Simulation summary

crystal; space group; functional; result
rhombohedral Fe1 O3 Y1; R-3c; hybrid DFT (HSE06); largest magnitude of the magnetisation integrated over one Fe-centred atomic sphere 3.98 μB
orthorhombic C2H8CdCl2N4S2; Pmn2_1; r²SCAN+rVV10; "mean Bader effective charge QB of Cd 1.05 e; mean Bader effective charge QB of C 1.06 e; mean Bader effective charge QB of N -1.30 e; mean Bader effective charge QB of H 0.47 e; mean Bader effective charge QB of S -0.16 e; mean Bader effective charge QB of Cl -0.71 e"